First-principles data

Within r2SCAN+rVV10, the reaction Si-Si + HF → Si-F + H-Si of one molecule with one Si-Si bond in a-SiC:H with 42 at.% H (modeled as Si40C44H60) (at one 2.48 Å bond picked as typical, with the attacked Si bonded to 3 C and 1 Si, and the leaving Si to 3 C and 1 Si at angles of 99°, 107° and 110° to the bond, in the product) (remark: the glass is a bond-switching model) is found to have an internuclear distance r(Si–Si), attacked atom to leaving atom of 3.61 Å, a d(Si–F) between the attacked atom and the F from the molecule of 1.64 Å, a d(F_molecule–H_transferred) of 3.60 Å and a Si(leaving)–H(transferred) distance of 1.44 Å.